formula; space group; system; measured; theory; remark; work function [eV]
(11-20)-oriented CoCu surface; No. 187; 4.9 Å thick film; -; DFT-PBEsol; -; 4.57
white tin (Sn); -; (001) surface plane, 8.9 Å thick film; Sn (I41/amd): work function = 4.38 eV (clean surface in vacuum); DFT-PBE; -; 4.20
Fe3Pt; -; (111) thin film, ~9 Å thick, outermost Fe replaced by Os; -; DFT-PBEsol; -; 5.57
ordered FeS0.5Te0.5; No. 11; two-dimensional structure, number of layers: 1; -; PBE+D3(BJ); doubtful; 4.46
Zr3WRu2Si3; Amm2; (010) surface, 5.9 Å film; -; DFT-PBE; -; 4.00
ordered Hf0.5Zr0.5S1.5Se0.5; -; P on the S site (P_S) (site 1 of 3) in a sheet, with 5.56% phosphorus; -; DFT (LDA); doubtful: the k-mesh, or the interpolation on it, may be too coarse; 6.31
Ta2NbSi6; C222; (001) surface, 13.1 Å film; -; DFT-r2SCAN; -; 4.19
(100)-oriented HfTe8W surface; No. 89; 19.4 Å thick film; -; DFT-PBEsol; -; 4.86
(10-10)-oriented hcp Ir surface; No. 194; 9.4 Å thick film; Ir (fcc, Fm-3m): work function = 5.3 eV (polycrystal); DFT-r2SCAN; -; 5.60
(110)-oriented AlCu surface; No. 123; 6.0 Å thick film; -; DFT-PBEsol; -; 4.59
W3Ge2Si4; C2/m; (010) surface, 9.1 Å film; -; DFT (LDA); -; 4.63
3R-NbS2; No. 160; two-dimensional structure, 5-layer-thick film; -; r2SCAN+D3(BJ); -; 6.28
(010)-oriented InSn surface; No. 12; 6.8 Å thick film; -; WC; -; 3.89
(100)-oriented rutile O2V surface; -; 9.1 Å thick film; O2V (P21/c): work function = 4.81 eV; DFT-PBEsol; -; 5.74
(010)-oriented CHf2N surface; No. 59; 4.6 Å thick film; -; DFT-PBE; -; 2.50
(100)-oriented IrLaSi3 surface; No. 107; 8.5 Å thick film; -; DFT-PBEsol; -; 4.11
(001)-oriented orthorhombic PRuZr surface; -; 3.6 Å thick film; -; DFT-PBEsol; -; 3.38
(100)-oriented Al2Ga surface; No. 12; 21.0 Å thick film; -; r2SCAN+D3(BJ); -; 4.13
(11-20)-oriented MoN surface; No. 194; 4.2 Å thick film; MoN (phase not stated): work function = 5.33 eV (capacitor top electrode material); DFT-r2SCAN; -; 4.02
Al2CuS4; No. 160; two-dimensional structure, 2-layer-thick film; -; vdW-DF-cx; doubtful; 6.92
(10-10)-oriented CNTi2 surface; No. 166; 4.3 Å thick film; -; DFT-PBE; -; 3.98
S2Ti; No. 164; two-dimensional structure, 4-layer-thick film; -; PBE+D3(BJ); -; 5.83
Cu3Al4; C2/m; (100) surface, 17.4 Å film; -; DFT-PBE; -; 4.28
(001)-oriented MoSi6W2 surface; No. 21; 13.2 Å thick film; -; revPBE; -; 4.12